With r²SCAN+SOC, we obtain for free holes in In2 Se1 Sn1 [I4̄2d] (remark: The undoped crystal's own electrons and holes change the coefficient by 10 μV/K or more up to 10¹⁹ per cm³ at 300 K, up to 10²⁰ at 600 K and up to 10²⁰ at 900 K, and the second set's often at heavier doping and lower temperature too. Those values, of which some even have their sign reversed, hang on the gap, and on giving electrons and holes the same relaxation time. r2SCAN can close a real gap) a largest ratio of power factor to scattering time at 300 K with a thermopower of at least 100 μV/K in magnitude of 6.1 ×10¹⁰ W/(m K² s).